Computed values

Crystal & Method & m_spin(Fe) [Bohr magnetons] \\
\hline
almandine garnet Al2Fe3O12Si3 & LDA & 3.40 \\